Relaxed structures from a DFT study of an ordered monolayer of the alkyne C6H10 (R-C≡CH → RCC* + ½ H2, R = butyl) on bare Ag(111)

They can include metastable forms, forms that only their symmetry keeps from distorting, and reference structures, such as a clean host or a free molecule. Many lattices were held, and may come from another functional. Learned potentials proposed many of the starting structures, and made any amorphous part.

A slab (20 Ag, 12 C and 18 H atoms), relaxed in rev-vdW-DF2 with the first 10 atoms held:
50
Lattice="-7.2064 2.4964 0 0 -4.9927 0 0 0 36" pbc="T T F"
Ag -2.882 -3.328 1
Ag 0 -3.328 1
Ag -4.324 -0.832 1
Ag -1.441 -0.832 1
Ag -5.765 1.664 1
Ag -1.441 -4.161 3.354
Ag -5.765 -1.664 3.354
Ag -2.883 -1.664 3.354
Ag 0 -1.664 3.354
Ag -4.324 0.832 3.354
Ag -4.354 -2.532 5.727
Ag -1.454 -2.512 5.712
Ag -5.752 -0.043 5.693
Ag -2.866 -0.044 5.719
Ag -0.031 -0.032 5.722
Ag -2.899 -3.352 7.996
Ag -7.204 -0.882 8.006
Ag -4.33 -0.893 8.078
Ag -5.77 1.662 8.063
Ag -1.467 -0.859 8.266
C -7.098 0.768 9.621
C -3.024 0.004 9.675
C -3.194 0.813 10.605
C -6.896 0.177 10.694
H -2.782 -2.375 11.595
C -3.422 -3.273 11.72
H -4.467 -2.903 11.661
H -0.051 -3.906 12.015
H -5.602 -0.781 12.035
C -6.666 -0.472 11.972
H -0.865 -1.746 13.079
C -3.177 1.07 13.094
H -6.413 1.356 13.108
H -2.124 -4.256 13.155
H -3.79 0.154 13.174
C -7.017 0.432 13.169
H -4.55 -2.651 14.171
H -2.883 -2.071 14.176
C -3.499 -2.986 14.258
C -6.788 -0.251 14.516
H -0.186 -3.673 14.561
H -5.733 -0.575 14.584
C -3.28 -3.64 15.622
H -2.231 -3.957 15.747
H -0.974 -1.518 15.663
H -3.912 0.456 15.737
C -7.127 0.652 15.701
H -6.499 1.558 15.7
H -3.521 -2.953 16.448
H -6.972 0.138 16.662

A slab (20 Ag, 12 C and 18 H atoms), relaxed in rev-vdW-DF2 with the first 10 atoms held:
50
Lattice="-7.2064 2.4964 0 0 -4.9927 0 0 0 36" pbc="T T F"
Ag -2.882 -3.328 1
Ag 0 -3.328 1
Ag -4.324 -0.832 1
Ag -1.441 -0.832 1
Ag -5.765 1.664 1
Ag -1.441 -4.161 3.354
Ag -5.765 -1.664 3.354
Ag -2.883 -1.664 3.354
Ag 0 -1.664 3.354
Ag -4.324 0.832 3.354
Ag -4.337 -2.521 5.715
Ag -1.433 -2.546 5.701
Ag -5.752 -0.041 5.717
Ag -2.909 -0.023 5.742
Ag -0.015 -0.032 5.731
Ag -1.419 -0.842 8.029
Ag -5.777 1.608 8.044
Ag -2.893 -3.399 8.072
Ag -0.013 -3.403 8.101
Ag -4.336 -0.912 8.183
C -2.76 -1.916 9.668
C -6.035 -0.046 9.696
C -2.138 -1.28 10.54
C -5.519 0.539 10.662
H -0.425 -0.323 11.277
H -3.864 -3.503 11.508
C -1.437 -0.606 11.627
C -4.874 1.149 11.813
H -1.95 0.345 11.87
H -5.413 -2.919 12.101
H -0.759 -2.4 12.623
H -4.2 -0.695 12.722
C -1.329 -1.489 12.885
C -4.778 0.198 13.02
H -2.34 -1.826 13.175
H -5.789 -0.165 13.28
H -6.872 2.069 13.773
H -3.122 -3.782 13.955
C -0.672 -0.776 14.067
C -4.134 0.865 14.234
H -1.246 0.136 14.312
H -4.701 -3.215 14.497
H -0.018 -2.594 15.081
H -3.513 -0.987 15.199
C -0.573 -1.669 15.304
C -4.045 -0.056 15.45
H -1.572 -1.966 15.662
H -5.047 -0.335 15.811
H -0.06 -1.159 16.134
H -3.509 0.422 16.285

A slab (20 Ag, 12 C and 18 H atoms), relaxed in rev-vdW-DF2 with the first 10 atoms held:
50
Lattice="-7.2064 2.4964 0 0 -4.9927 0 0 0 36" pbc="T T F"
Ag -2.882 -3.328 1
Ag 0 -3.328 1
Ag -4.324 -0.832 1
Ag -1.441 -0.832 1
Ag -5.765 1.664 1
Ag -1.441 -4.161 3.354
Ag -5.765 -1.664 3.354
Ag -2.883 -1.664 3.354
Ag 0 -1.664 3.354
Ag -4.324 0.832 3.354
Ag -4.341 -2.515 5.749
Ag -1.481 -2.539 5.703
Ag -5.793 -0.036 5.69
Ag -2.892 -0.033 5.732
Ag -0.015 -0.045 5.736
Ag -0.013 -3.418 8.033
Ag -2.899 -3.373 8.105
Ag -4.369 -0.897 8.091
Ag -1.487 -0.881 8.088
Ag -5.835 1.63 8.082
C -1.21 -2.283 9.694
C -4.488 0.562 9.676
C -1.114 -3.163 10.567
C -4.522 1.421 10.575
H -5.208 -1.818 11.526
H -0.354 0.08 11.472
C -1.112 -4.128 11.66
C -4.467 -2.626 11.682
H -3.478 -2.123 11.662
H -2.087 0.335 11.659
C -0.873 -3.462 13.027
C -4.688 -3.304 13.046
H -7.065 -0.526 13.037
H -1.572 -2.614 13.142
H -3.988 0.839 13.145
H -5.703 1.252 13.069
H -5.209 -1.5 14.122
H -0.338 -0.279 14.087
C -1.037 -4.424 14.203
C -4.508 -2.349 14.225
H -3.493 -1.908 14.183
H -2.052 0.13 14.173
C -0.812 -3.739 15.55
C -4.714 -3.038 15.574
H -6.999 -0.826 15.619
H -1.521 -2.906 15.692
H -4.005 1.12 15.703
H -5.733 1.539 15.655
H -0.944 -4.438 16.391
H -4.57 -2.341 16.414

A slab (12 Ag, 6 C and 9 H atoms), relaxed in rev-vdW-DF2 with the first 6 atoms held:
27
Lattice="-4.3238 2.4964 0 0 -4.9927 0 0 0 36" pbc="T T F"
Ag 0 -3.328 1
Ag -1.441 -0.832 1
Ag -2.882 1.664 1
Ag -2.883 -1.664 3.354
Ag 0 -1.664 3.354
Ag -1.441 0.832 3.354
Ag -2.888 0.02 5.732
Ag -0.017 -0.005 5.723
Ag -1.425 -2.508 5.75
Ag -0.041 -3.311 8.123
Ag -1.433 -0.806 8.069
Ag -2.907 1.641 8.089
C -3.028 -1.615 9.653
C -2.279 -1.789 10.632
H -0.466 -2.446 11.452
C -1.403 -1.953 11.782
H -0.518 0.023 11.765
H -1.875 -2.641 12.51
C -1.071 -0.618 12.474
H -2.016 -0.094 12.707
H -3.643 1.158 13.509
H -3.742 -1.306 13.821
C -0.264 -0.819 13.755
H -0.814 -1.498 14.433
C -4.283 -2.006 14.478
H -0.889 -4.004 14.797
H -3.668 -2.172 15.377

A slab (12 Ag, 6 C and 9 H atoms), relaxed in rev-vdW-DF2 with the first 6 atoms held:
27
Lattice="-4.3238 2.4964 0 0 -4.9927 0 0 0 36" pbc="T T F"
Ag 0 -3.328 1
Ag -1.441 -0.832 1
Ag -2.882 1.664 1
Ag -2.883 -1.664 3.354
Ag 0 -1.664 3.354
Ag -1.441 0.832 3.354
Ag -1.446 -2.472 5.749
Ag -2.89 -0.008 5.717
Ag -4.306 2.478 5.743
Ag -4.298 -0.824 8.039
Ag -1.455 -0.857 8.134
Ag -2.909 1.655 8.12
C -1.49 0.771 9.674
C -0.823 -3.695 10.584
H -4.232 0.492 11.414
H -3.354 -1.02 11.647
C -0.049 -3.077 11.654
H -1.427 -0.242 12.763
C -0.677 -3.234 13.05
H -1.673 -2.752 13.055
C -0.81 0.306 13.498
H -4.135 2.326 13.473
H -0.053 -2.679 13.774
C -1.412 0.176 14.896
H -2.407 0.65 14.943
H -1.529 -0.878 15.195
H -0.777 -4.322 15.65

A slab (12 Ag, 6 C and 9 H atoms), relaxed in rev-vdW-DF2 with the first 6 atoms held:
27
Lattice="-4.3238 2.4964 0 0 -4.9927 0 0 0 36" pbc="T T F"
Ag 0 -3.328 1
Ag -1.441 -0.832 1
Ag -2.882 1.664 1
Ag -2.883 -1.664 3.354
Ag 0 -1.664 3.354
Ag -1.441 0.832 3.354
Ag -0.001 -4.98 5.723
Ag -2.866 -0.009 5.731
Ag -1.464 -2.507 5.753
Ag -2.86 -3.308 8.115
Ag -4.311 -0.861 8.067
Ag -1.451 -0.805 8.095
C -4.158 0.92 9.684
C -0.462 -2.199 10.561
H -2.008 -3.505 11.091
C -1.23 -2.89 11.587
H -2.549 -1.234 12.039
H -0.575 -3.606 12.121
C -1.909 -1.945 12.594
H -1.147 -1.338 13.113
H -3.542 1.739 13.081
C -2.737 -2.719 13.617
H -2.11 -3.503 14.08
H -3.931 -1.01 14.277
C -3.324 -1.824 14.708
H -2.522 -1.353 15.302
H -3.964 -2.392 15.401

A slab (28 Ag, 12 C and 18 H atoms), relaxed in rev-vdW-DF2 with the first 14 atoms held:
58
Lattice="-5.7651 -4.9927 0 1.4413 -7.4891 0 0 0 36" pbc="T T F"
Ag -4.324 -10.818 1
Ag -2.882 -8.321 1
Ag 0 -8.321 1
Ag -4.324 -5.825 1
Ag -1.441 -5.825 1
Ag -2.882 -3.328 1
Ag 0 -3.328 1
Ag -4.324 -9.153 3.354
Ag -1.441 -9.153 3.354
Ag -2.883 -6.657 3.354
Ag 0 -6.657 3.354
Ag -4.324 -4.161 3.354
Ag -1.441 -4.161 3.354
Ag 0 -1.664 3.354
Ag -2.912 -9.959 5.713
Ag -4.321 -7.461 5.739
Ag -1.461 -7.479 5.698
Ag 1.406 -7.498 5.711
Ag -2.904 -4.977 5.702
Ag -0.008 -5.007 5.71
Ag -1.494 -2.482 5.727
Ag -1.455 -5.779 8.031
Ag -0.024 -3.313 8.014
Ag -4.37 -10.781 8.078
Ag -2.936 -8.297 8.132
Ag -0.04 -8.35 8.116
Ag -4.392 -5.837 8.113
Ag -2.878 -3.329 8.1
C -4.396 -4.158 9.611
C -1.553 -7.51 9.658
C -1.202 -6.825 10.635
H 0.521 -4.68 10.667
H -1.147 -4.104 10.81
C -4.25 -4.027 10.837
C -0.329 -4.595 11.371
H -4.334 -7.406 11.456
H -0.231 -1.806 11.562
C -0.78 -6.014 11.768
C -5.211 -7.336 12.123
H -2.519 -2.313 12.134
H -2.71 -9.153 12.217
H 0.045 -6.529 12.297
C -4.061 -3.833 12.263
H -1.611 -5.947 12.499
C -2.054 -9.939 12.631
C 0.077 -3.73 12.561
H -3.387 -4.62 12.657
H -3.584 -11.472 12.79
H -4.931 -6.717 12.992
H -4.888 -9.23 13.131
H -0.777 -3.633 13.258
C -1.912 -9.777 14.143
H -0.323 -8.292 14.089
H -1.959 -7.601 14.202
C -1.318 -8.43 14.543
H -2.722 -3.105 14.54
H -2.903 -9.904 14.619
H -1.206 -8.343 15.634

A slab (28 Ag, 12 C and 18 H atoms), relaxed in rev-vdW-DF2 with the first 14 atoms held:
58
Lattice="-10.089 -2.4964 0 0 -4.9927 0 0 0 36" pbc="T T F"
Ag -7.206 -5.825 1
Ag -4.324 -5.825 1
Ag -8.648 -3.328 1
Ag -5.765 -3.328 1
Ag -2.882 -3.328 1
Ag 0 -3.328 1
Ag -1.441 -0.832 1
Ag -8.648 -6.657 3.354
Ag -7.206 -4.161 3.354
Ag -4.324 -4.161 3.354
Ag -1.441 -4.161 3.354
Ag -5.765 -1.664 3.354
Ag -2.883 -1.664 3.354
Ag 0 -1.664 3.354
Ag -8.677 -4.996 5.699
Ag -5.782 -4.999 5.702
Ag -2.891 -5.02 5.733
Ag -0.017 -4.976 5.736
Ag -4.351 -2.484 5.732
Ag -1.468 -2.515 5.709
Ag -7.211 -2.542 5.769
Ag -7.246 -5.847 8.028
Ag -2.881 -3.308 8.043
Ag -4.387 -5.865 8.106
Ag -0.034 -3.354 8.118
Ag -8.639 -3.319 8.097
Ag -1.487 -0.837 8.101
Ag -5.83 -3.348 8.197
C -4.357 -4.125 9.642
C -0.118 -1.713 9.663
C -3.581 -4.215 10.61
C -9.676 -3.902 10.745
H -7.13 -2.969 10.905
H -8.261 -6.611 11.042
H -1.696 -4.666 11.39
C -7.834 -2.474 11.6
H -5.246 -1.5 11.744
C -2.69 -4.335 11.753
H -6.353 -5.124 11.897
C -8.974 -3.457 11.939
H -2.15 -2.245 11.887
C -5.958 -6.004 12.431
H -3.062 -5.135 12.419
H -8.566 -4.329 12.488
H -9.684 -2.967 12.633
C -2.537 -3.031 12.558
C -7.076 -1.975 12.827
H -3.534 -2.705 12.905
H -5.399 -5.643 13.311
H -0.599 -3.492 13.394
H -6.653 -2.838 13.375
H -7.78 -6.474 13.525
C -1.607 -3.214 13.757
H -1.117 -1.115 14.066
H -1.964 -4.062 14.367
C -1.509 -1.97 14.636
H -2.499 -1.683 15.028
H -0.842 -2.132 15.497

A slab (28 Ag, 12 C and 18 H atoms), relaxed in rev-vdW-DF2 with the first 14 atoms held:
58
Lattice="-10.089 -2.4964 0 0 -4.9927 0 0 0 36" pbc="T T F"
Ag -7.206 -5.825 1
Ag -4.324 -5.825 1
Ag -8.648 -3.328 1
Ag -5.765 -3.328 1
Ag -2.882 -3.328 1
Ag 0 -3.328 1
Ag -1.441 -0.832 1
Ag -8.648 -6.657 3.354
Ag -7.206 -4.161 3.354
Ag -4.324 -4.161 3.354
Ag -1.441 -4.161 3.354
Ag -5.765 -1.664 3.354
Ag -2.883 -1.664 3.354
Ag 0 -1.664 3.354
Ag -8.685 -4.995 5.699
Ag -5.782 -4.998 5.695
Ag -2.892 -5.026 5.742
Ag -0.024 -4.982 5.727
Ag -4.352 -2.491 5.733
Ag -1.476 -2.519 5.724
Ag -7.211 -2.544 5.765
Ag -7.244 -5.836 8.015
Ag -4.396 -5.87 8.09
Ag -8.634 -3.294 8.081
Ag -2.9 -3.316 8.066
Ag -0.041 -3.344 8.094
Ag -1.499 -0.833 8.121
Ag -5.835 -3.342 8.209
C -4.411 -4.175 9.659
C -0.173 -1.566 9.687
C -9.34 -4.186 10.518
C -3.647 -4.336 10.629
H -7.253 -2.465 10.926
H -7.464 -4.946 11.058
H -1.82 -5.01 11.378
C -8.255 -4.297 11.484
H -1.937 -2.473 11.546
C -2.723 -4.479 11.742
C -7.639 -2.936 11.852
H -8.436 -2.272 12.234
H -5.478 -6.221 12.316
H -8.615 -4.803 12.399
C -2.31 -3.127 12.352
H -3.17 -5.124 12.523
H -5.737 -3.733 12.47
H -3.202 -2.638 12.78
C -6.513 -3.06 12.876
H -0.345 -3.763 12.967
C -5.894 -1.708 13.219
H -0.487 -1.244 13.312
C -1.234 -3.289 13.425
H -6.643 -6.016 13.646
H -6.901 -3.539 13.795
H -5.081 -1.811 13.956
C -0.84 -1.962 14.069
H -1.586 -3.989 14.205
H -1.7 -1.502 14.584
H -0.038 -2.092 14.814
